Relaxed structures from a DFT study of Pt on Si's site at the perfect screw dislocation in Si (Fd-3m)

They can include metastable forms and reference structures, such as a clean host or a free molecule. Learned potentials proposed many of the starting structures, and made any amorphous part.

The defect in the dipole's cell (PtSi575), relaxed in r2SCAN:
576
Lattice="20.3435 -18.8596 1.9249 19.8426 18.8596 -1.9245 0 0 15.3992" pbc="T T T"
Si 28.893 9.823 -0.966
Si 13.282 8.969 -0.682
Si 26.658 9.086 -0.747
Si 24.445 5.941 -0.551
Si 13.28 6.613 -0.62
Si 24.411 13.008 -0.579
Si 17.767 5.877 -0.457
Si 19.986 6.681 -0.45
Si 19.975 9.038 -0.494
Si 15.503 9.774 -0.55
Si 22.198 9.84 -0.54
Si 15.498 12.132 -0.517
Si 22.189 12.199 -0.487
Si 17.719 12.933 -0.445
Si 17.799 3.522 -0.314
Si 17.696 15.288 -0.315
Si 19.909 16.101 -0.295
Si 15.743 0.367 -0.017
Si 22.373 0.421 -0.008
Si 39.054 0.384 0.007
Si 19.845 18.454 -0.049
Si 13.576 -0.449 0.056
Si 5.594 0.44 0.081
Si 28.802 0.579 0.144
Si 24.654 -3.49 0.422
Si 13.507 -2.808 0.365
Si 5.486 2.785 0.36
Si 34.528 3.476 0.372
Si 32.311 2.655 0.48
Si 11.321 -3.698 0.645
Si 26.864 -2.65 0.565
Si 7.718 3.51 0.612
Si 11.309 -6.016 0.717
Si 7.71 5.885 0.711
Si 30.028 6.691 0.827
Si 29.131 -9.005 0.946
Si 29.119 -6.626 0.885
Si 30.029 9.044 0.911
Si 9.056 -6.68 1.038
Si 9.92 9.025 0.984
Si 27.778 6.039 1.145
Si 9.923 6.658 1.058
Si 31.348 -5.887 1.196
Si 27.777 3.73 1.194
Si 12.156 9.767 1.197
Si 25.547 9.849 1.231
Si 31.332 -3.511 1.287
Si 25.545 12.213 1.296
Si 6.763 -2.664 1.377
Si 12.207 2.68 1.356
Si 14.411 5.847 1.351
Si 16.634 6.646 1.442
Si 23.333 6.696 1.399
Si 16.625 9.003 1.392
Si 23.322 9.057 1.368
Si 18.847 9.805 1.431
Si 14.372 12.916 1.395
Si 4.543 -3.488 1.497
Si 33.566 -2.795 1.531
Si 25.599 2.841 1.48
Si 14.429 3.489 1.498
Si 21.111 5.9 1.481
Si 18.836 12.161 1.474
Si 21.056 12.965 1.462
Si 10.289 -0.547 1.607
Si 18.927 2.735 1.644
Si 21.14 3.544 1.618
Si 21.026 15.319 1.602
Si 33.445 -0.45 1.801
Si 2.193 0.415 1.905
Si 12.408 0.356 1.89
Si 19.007 0.386 1.918
Si 35.678 0.359 1.905
Si 25.701 0.518 1.864
Si 16.796 -0.429 1.963
Si 23.496 -0.351 1.991
Si 6.676 -0.339 2.028
Si 19.155 -16.122 2.175
Si 21.367 -15.306 2.2
Si 21.31 -3.522 2.232
Si 16.837 -2.781 2.195
Si 21.347 -12.951 2.334
Si 19.097 -6.691 2.347
Si 14.624 -3.583 2.295
Si 23.532 -2.706 2.3
Si 35.648 2.704 2.252
Si 4.36 3.574 2.286
Si 16.884 -12.215 2.368
Si 23.565 -12.146 2.413
Si 16.878 -9.856 2.423
Si 19.1 -9.05 2.385
Si 14.635 -5.938 2.422
Si 21.317 -5.882 2.364
Si 14.661 -13.02 2.452
Si 23.564 -9.788 2.45
Si 25.781 -6.62 2.538
Si 10.155 -2.772 2.513
Si 31.167 3.492 2.52
Si 12.42 -9.08 2.617
Si 25.784 -8.979 2.593
Si 12.42 -6.733 2.629
Si 28.725 0.606 2.606
Si 27.977 -3.375 2.672
Si 8.814 2.869 2.659
Si 31.155 5.854 2.676
Si 27.99 -5.794 2.754
Si 8.711 0.562 2.934
Si 28.894 9.83 2.892
Si 7.934 -5.866 3.032
Si 28.921 2.878 3.025
Si 32.498 -6.74 3.116
Si 11.058 5.853 3.05
Si 26.667 6.713 3.14
Si 26.664 9.071 3.135
Si 7.946 -3.497 3.153
Si 30.223 -2.756 3.233
Si 11.062 3.486 3.188
Si 13.283 6.638 3.235
Si 13.274 9.001 3.171
Si 24.452 5.909 3.32
Si 15.502 9.783 3.3
Si 22.195 9.831 3.307
Si 15.492 12.14 3.33
Si 24.408 12.997 3.26
Si 34.7 -3.587 3.445
Si 24.482 3.545 3.437
Si 17.76 5.869 3.389
Si 19.981 6.674 3.395
Si 19.972 9.031 3.353
Si 22.187 12.19 3.359
Si 17.713 12.941 3.405
Si 36.915 -2.785 3.548
Si 3.393 -2.719 3.48
Si 15.57 2.699 3.479
Si 17.787 3.512 3.529
Si 17.688 15.297 3.536
Si 22.262 2.76 3.563
Si 19.901 16.106 3.56
Pt 26.872 -0.418 3.711
Si 3.24 -0.379 3.819
Si 36.86 -0.431 3.775
Si 15.615 0.357 3.836
Si 22.328 0.41 3.85
Si 32.41 0.365 3.828
Si 39.071 0.382 3.83
Si 19.826 18.456 3.823
Si 13.388 -0.457 3.936
Si 20.129 -0.404 3.866
Si 5.406 0.436 3.899
Si 22.493 -16.095 4.099
Si 18.025 -15.347 4.132
Si 17.956 -3.568 4.135
Si 20.169 -2.756 4.12
Si 30.243 -0.525 4.091
Si 13.492 -2.801 4.213
Si 5.472 2.795 4.211
Si 34.509 3.484 4.237
Si 18.003 -12.991 4.273
Si 24.686 -12.932 4.34
Si 20.223 -12.184 4.268
Si 20.216 -9.827 4.313
Si 15.756 -6.724 4.335
Si 22.428 -6.669 4.317
Si 17.975 -5.923 4.264
Si 24.631 -3.516 4.296
Si 13.542 -12.237 4.424
Si 15.758 -9.081 4.364
Si 22.437 -9.026 4.361
Si 24.649 -5.873 4.428
Si 32.281 2.686 4.371
Si 26.909 -12.15 4.515
Si 13.54 -9.885 4.495
Si 26.908 -9.794 4.533
Si 11.259 -3.524 4.46
Si 7.658 3.685 4.499
Si 11.266 -5.899 4.554
Si 26.813 -2.65 4.566
Si 7.669 6.004 4.577
Si 29.132 -6.669 4.715
Si 30.014 6.639 4.671
Si 29.133 -9.033 4.778
Si 9.926 9.03 4.834
Si 30.016 9.006 4.754
Si 9.05 -6.667 4.898
Si 9.921 6.67 4.902
Si 31.388 -6.013 5.026
Si 27.802 5.851 5.008
Si 31.395 -3.693 5.092
Si 27.817 3.464 5.086
Si 12.156 9.779 5.074
Si 25.532 9.87 5.078
Si 25.53 12.224 5.149
Si 6.772 -2.696 5.198
Si 12.216 2.651 5.233
Si 14.41 5.834 5.198
Si 23.323 6.694 5.243
Si 16.625 9.001 5.239
Si 23.317 9.055 5.217
Si 4.55 -3.505 5.335
Si 25.622 2.635 5.312
Si 21.102 5.901 5.329
Si 16.633 6.641 5.291
Si 18.848 9.804 5.278
Si 18.84 12.162 5.318
Si 14.376 12.917 5.252
Si 21.062 12.968 5.307
Si 33.58 -2.809 5.373
Si 14.437 3.471 5.35
Si 21.037 15.326 5.446
Si 8.692 0.532 5.456
Si 18.915 2.734 5.487
Si 21.128 3.545 5.46
Si 25.706 0.23 5.641
Si 6.572 -0.372 5.733
Si 33.608 -0.448 5.657
Si 18.984 0.382 5.736
Si 35.789 0.36 5.746
Si 16.79 -0.434 5.764
Si 23.444 -0.417 5.799
Si 2.192 0.413 5.802
Si 12.305 0.326 5.882
Si 19.16 -16.128 6.018
Si 21.372 -15.318 6.045
Si 16.827 -2.785 6.034
Si 14.615 -3.593 6.139
Si 21.266 -3.553 6.086
Si 35.665 2.7 6.093
Si 4.356 3.571 6.142
Si 21.349 -12.963 6.181
Si 16.877 -12.217 6.222
Si 19.092 -9.059 6.238
Si 19.082 -6.704 6.202
Si 21.299 -5.904 6.218
Si 23.476 -2.753 6.155
Si 14.655 -13.018 6.315
Si 23.568 -12.161 6.263
Si 16.872 -9.86 6.276
Si 23.559 -9.807 6.3
Si 14.63 -5.949 6.263
Si 12.404 -9.093 6.439
Si 25.786 -9.031 6.44
Si 12.406 -6.734 6.43
Si 25.778 -6.673 6.388
Si 8.823 2.755 6.366
Si 31.114 3.479 6.419
Si 27.997 -3.557 6.492
Si 10.164 -2.881 6.506
Si 31.131 5.848 6.541
Si 28.005 -5.91 6.597
Si 30.321 -0.579 6.646
Si 28.888 9.808 6.733
Si 10.271 -0.576 6.785
Si 7.917 -5.862 6.89
Si 30.244 -2.886 6.937
Si 11.042 5.848 6.894
Si 26.657 6.705 6.932
Si 32.496 -6.725 7.009
Si 7.916 -3.497 7.032
Si 11.032 3.48 7.011
Si 13.282 8.967 7.015
Si 26.656 9.059 6.95
Si 28.907 2.742 7.052
Si 24.456 5.868 7.132
Si 13.28 6.611 7.079
Si 15.502 9.774 7.149
Si 24.41 13.009 7.119
Si 24.48 3.489 7.242
Si 17.765 5.876 7.24
Si 19.985 6.68 7.246
Si 19.973 9.037 7.204
Si 22.196 9.838 7.155
Si 15.499 12.132 7.179
Si 22.188 12.199 7.211
Si 34.7 -3.588 7.297
Si 3.412 -2.721 7.321
Si 15.584 2.707 7.338
Si 17.718 12.933 7.253
Si 36.912 -2.783 7.406
Si 22.248 2.744 7.395
Si 17.796 3.521 7.381
Si 17.696 15.289 7.381
Si 19.908 16.103 7.403
Si 32.367 0.32 7.545
Si 19.842 18.456 7.644
Si 3.369 -0.377 7.676
Si 20.075 -0.413 7.701
Si 26.646 -0.419 7.74
Si 36.853 -0.432 7.66
Si 15.741 0.365 7.677
Si 22.28 0.395 7.664
Si 39.048 0.385 7.696
Si 13.574 -0.45 7.753
Si 5.595 0.44 7.78
Si 22.486 -16.094 7.959
Si 18.034 -15.343 7.976
Si 17.934 -3.569 7.986
Si 20.144 -2.762 7.971
Si 28.757 0.524 7.982
Si 18.008 -12.989 8.12
Si 20.226 -12.184 8.114
Si 17.959 -5.925 8.115
Si 24.638 -3.522 8.132
Si 13.504 -2.81 8.064
Si 5.486 2.784 8.06
Si 34.52 3.468 8.076
Si 24.687 -12.934 8.2
Si 20.217 -9.829 8.161
Si 15.747 -9.084 8.215
Si 22.438 -9.028 8.209
Si 15.741 -6.727 8.187
Si 22.429 -6.673 8.166
Si 32.301 2.646 8.192
Si 13.52 -12.233 8.279
Si 13.52 -9.868 8.344
Si 24.652 -5.878 8.269
Si 11.319 -3.702 8.344
Si 26.864 -2.726 8.313
Si 7.719 3.507 8.313
Si 26.903 -12.136 8.415
Si 26.907 -9.787 8.414
Si 11.305 -6.022 8.416
Si 7.711 5.881 8.413
Si 30.013 6.67 8.532
Si 29.145 -9.051 8.641
Si 29.146 -6.693 8.577
Si 30.02 9.028 8.611
Si 9.053 -6.691 8.737
Si 9.926 9.01 8.691
Si 9.926 6.648 8.763
Si 31.358 -5.905 8.892
Si 27.749 3.678 8.916
Si 27.763 5.999 8.851
Si 12.161 9.76 8.899
Si 25.547 9.844 8.922
Si 31.35 -3.529 8.977
Si 25.544 12.21 8.991
Si 6.762 -2.664 9.077
Si 12.207 2.683 9.058
Si 14.411 5.847 9.052
Si 16.634 6.646 9.142
Si 23.336 6.676 9.072
Si 16.624 9.003 9.092
Si 23.325 9.043 9.052
Si 18.846 9.805 9.13
Si 14.378 12.913 9.095
Si 4.543 -3.487 9.197
Si 33.58 -2.802 9.227
Si 25.57 2.774 9.208
Si 14.43 3.488 9.199
Si 21.11 5.894 9.174
Si 18.835 12.161 9.173
Si 21.054 12.966 9.159
Si 10.292 -0.548 9.309
Si 18.921 2.732 9.339
Si 21.136 3.538 9.308
Si 21.025 15.321 9.301
Si 33.471 -0.456 9.486
Si 23.332 -0.393 9.645
Si 2.191 0.416 9.601
Si 12.412 0.358 9.591
Si 18.986 0.383 9.617
Si 25.494 0.421 9.557
Si 35.696 0.36 9.594
Si 16.781 -0.432 9.664
Si 6.676 -0.339 9.728
Si 19.153 -16.124 9.872
Si 21.365 -15.308 9.898
Si 21.273 -3.546 9.928
Si 16.829 -2.784 9.898
Si 21.345 -12.954 10.033
Si 19.083 -6.704 10.047
Si 14.617 -3.588 9.996
Si 23.483 -2.734 9.985
Si 35.655 2.704 9.95
Si 4.36 3.574 9.986
Si 16.878 -12.222 10.068
Si 23.563 -12.152 10.113
Si 16.871 -9.864 10.123
Si 19.093 -9.06 10.086
Si 14.629 -5.943 10.123
Si 21.301 -5.899 10.064
Si 14.654 -13.027 10.154
Si 23.562 -9.795 10.15
Si 25.787 -6.637 10.238
Si 10.156 -2.773 10.213
Si 31.155 3.485 10.234
Si 12.412 -9.09 10.317
Si 25.782 -8.991 10.293
Si 12.415 -6.742 10.329
Si 28.041 -3.514 10.332
Si 28.026 -5.878 10.435
Si 8.815 2.868 10.361
Si 31.153 5.85 10.38
Si 28.803 0.559 10.497
Si 8.712 0.561 10.634
Si 28.893 9.833 10.59
Si 7.934 -5.869 10.729
Si 32.507 -6.748 10.816
Si 28.909 2.868 10.753
Si 11.058 5.855 10.758
Si 26.66 6.724 10.831
Si 26.662 9.079 10.829
Si 7.947 -3.499 10.851
Si 30.255 -2.782 10.926
Si 11.063 3.486 10.893
Si 13.284 6.637 10.937
Si 13.275 9 10.875
Si 24.441 5.93 11.009
Si 15.502 9.782 11.002
Si 22.196 9.827 10.995
Si 15.492 12.139 11.035
Si 24.408 12.997 10.955
Si 34.709 -3.59 11.145
Si 24.455 3.577 11.125
Si 17.762 5.867 11.089
Si 19.984 6.671 11.092
Si 19.973 9.029 11.05
Si 22.188 12.187 11.052
Si 17.712 12.941 11.107
Si 36.921 -2.786 11.247
Si 3.391 -2.718 11.179
Si 15.573 2.699 11.181
Si 17.791 3.511 11.23
Si 17.687 15.297 11.239
Si 22.248 2.764 11.259
Si 19.901 16.106 11.261
Si 26.776 -0.348 11.411
Si 3.236 -0.378 11.517
Si 36.873 -0.432 11.47
Si 15.621 0.359 11.546
Si 22.286 0.416 11.549
Si 32.509 0.361 11.532
Si 39.079 0.384 11.526
Si 19.825 18.457 11.526
Si 13.392 -0.455 11.641
Si 20.101 -0.403 11.572
Si 5.404 0.437 11.599
Si 22.492 -16.094 11.798
Si 18.03 -15.346 11.831
Si 17.952 -3.569 11.837
Si 20.162 -2.755 11.822
Si 30.396 -0.554 11.801
Si 13.493 -2.8 11.916
Si 5.472 2.795 11.911
Si 34.524 3.491 11.936
Si 18.006 -12.989 11.972
Si 24.686 -12.932 12.04
Si 20.226 -12.181 11.967
Si 20.219 -9.823 12.012
Si 15.754 -6.725 12.035
Si 22.437 -6.659 12.013
Si 17.972 -5.923 11.965
Si 24.638 -3.49 11.969
Si 13.539 -12.24 12.125
Si 15.756 -9.082 12.064
Si 22.441 -9.018 12.06
Si 24.659 -5.852 12.116
Si 26.856 -2.665 12.097
Si 32.304 2.686 12.065
Si 26.909 -12.151 12.216
Si 13.538 -9.887 12.196
Si 26.909 -9.797 12.235
Si 11.261 -3.523 12.161
Si 7.658 3.686 12.199
Si 11.267 -5.897 12.253
Si 7.669 6.005 12.278
Si 29.145 -6.687 12.423
Si 30.023 6.662 12.37
Si 29.138 -9.044 12.485
Si 9.921 9.042 12.548
Si 30.022 9.024 12.454
Si 9.051 -6.665 12.596
Si 9.918 6.678 12.611
Si 31.399 -6.022 12.728
Si 27.804 5.906 12.706
Si 31.411 -3.703 12.799
Si 27.809 3.539 12.779
Si 12.155 9.782 12.778
Si 25.531 9.878 12.774
Si 25.53 12.23 12.846
Si 6.772 -2.697 12.896
Si 12.218 2.651 12.935
Si 14.412 5.834 12.899
Si 23.317 6.714 12.938
Si 16.627 9 12.94
Si 23.314 9.069 12.912
Si 4.549 -3.505 13.032
Si 25.585 2.797 13.046
Si 21.103 5.905 13.03
Si 16.636 6.641 12.991
Si 18.851 9.803 12.977
Si 18.841 12.161 13.019
Si 14.374 12.918 12.958
Si 21.064 12.964 13.005
Si 33.595 -2.81 13.076
Si 14.439 3.471 13.052
Si 21.038 15.323 13.145
Si 8.691 0.532 13.156
Si 18.92 2.736 13.192
Si 21.131 3.549 13.166
Si 25.683 0.455 13.328
Si 6.57 -0.373 13.432
Si 33.669 -0.45 13.369
Si 16.804 -0.43 13.478
Si 23.471 -0.368 13.471
Si 2.191 0.414 13.503
Si 19.002 0.387 13.461
Si 35.832 0.363 13.455
Si 12.306 0.326 13.584
Si 19.165 -16.125 13.717
Si 21.376 -15.314 13.745
Si 16.834 -2.78 13.74
Si 14.621 -3.588 13.842
Si 21.295 -3.527 13.78
Si 23.51 -2.71 13.837
Si 35.678 2.704 13.792
Si 4.356 3.574 13.842
Si 21.353 -12.958 13.881
Si 16.885 -12.209 13.921
Si 19.1 -9.047 13.937
Si 19.095 -6.691 13.9
Si 21.314 -5.883 13.914
Si 14.664 -13.011 14.014
Si 23.572 -12.154 13.962
Si 16.879 -9.851 13.975
Si 23.565 -9.797 13.999
Si 14.634 -5.943 13.964
Si 12.41 -9.083 14.138
Si 25.791 -9.013 14.136
Si 12.411 -6.726 14.13
Si 25.785 -6.65 14.079
Si 28.002 -3.49 14.142
Si 8.823 2.755 14.065
Si 31.138 3.503 14.101
Si 10.165 -2.88 14.206
Si 31.146 5.868 14.235
Si 28.006 -5.857 14.271
Si 30.382 -0.574 14.297
Si 10.27 -0.575 14.484
Si 7.918 -5.859 14.588
Si 30.253 -2.873 14.632
Si 11.042 5.849 14.595
Si 26.657 6.741 14.635
Si 32.494 -6.723 14.718
Si 7.916 -3.495 14.731
Si 28.924 2.804 14.708
Si 11.031 3.48 14.711
Si 34.699 -3.587 15.006
Si 3.412 -2.722 15.021
Si 15.588 2.708 15.039
Si 24.463 3.592 14.963
Si 36.911 -2.783 15.111
Si 22.262 2.768 15.107
Si 32.399 0.329 15.236
Si 26.683 -0.335 15.349
Si 3.368 -0.378 15.376
Si 20.143 -0.394 15.421
Si 36.861 -0.433 15.378
Si 22.487 -16.092 15.66
Si 18.043 -15.337 15.676
Si 17.958 -3.556 15.686
Si 20.176 -2.746 15.674
Si 18.015 -12.982 15.819
Si 20.233 -12.176 15.813
Si 17.973 -5.913 15.814
Si 24.689 -12.929 15.9
Si 20.225 -9.82 15.86
Si 15.757 -9.073 15.914
Si 22.445 -9.014 15.907
Si 15.752 -6.716 15.886
Si 22.441 -6.656 15.862
Si 13.533 -12.218 15.976
Si 13.529 -9.855 16.043
Si 24.662 -5.851 15.962
Si 26.904 -12.126 16.113
Si 26.905 -9.774 16.111
